Computed values

1. HfZrO4 (Cmmm, no. 65), substitutional Ce on the Zr site (CeZr): r2SCAN (remark: this charge state isn't settled) Ce–O nearest-neighbour bond length for charge +1 2.16 Å, magnitude of the Ce displacement from its lattice site for defect charge +1 0.18 Å
2. Pb2ZrTiO6 (R3m), Ce on Zr's site: DD-RSH-CAM (remark: this charge state isn't settled) Ce–O nearest-neighbour bond length for charge +4 2.08 Å, magnitude of the Ce displacement from its lattice site for defect charge +4 0.24 Å, Ce–O nearest-neighbour bond length for charge 0 2.11 Å, magnitude of the Ce displacement from its lattice site for defect charge 0 0.12 Å, Ce–O nearest-neighbour bond length for charge -1 2.22 Å, magnitude of the Ce displacement from its lattice site for defect charge -1 0.05 Å
3. tetragonal PbTiO₃, Ce-on-Pb substitution: DD-RSH-CAM Ce–O nearest-neighbour bond length for charge +2 2.26 Å, magnitude of the Ce displacement from its lattice site for defect charge +2 0.15 Å, Ce–O nearest-neighbour bond length for charge +1 2.43 Å, magnitude of the Ce displacement from its lattice site for defect charge +1 0.03 Å